crystal	case	functional	remark	result
a-Si₃N₄ (F: 4.3 nm⁻², NH: 4.3 nm⁻²)	reaction F* + HfCl4 → Cl* + HfFCl3, A = 1.16 nm² per cell	r²SCAN+rVV10	its edge-sharing tetrahedra may be unusually reactive; one patch of a glass that a learned potential made; the slab has a lower form	interatomic distance across the newly formed Cl–Si bond in the relaxed product 2.04 Å
F-covered α-cristobalite SiO₂(101), 4.9 F per nm²	ligand transfer F* + SiCl3(CH3) → Cl* + SiFCl2(CH3), which hands Cl to a top Si atom (originally bonded to 3 O and 1 F), surface area of 1.63 nm² per cell	r²SCAN+rVV10	-	new chlorine–silicon bond length in the product 2.01 Å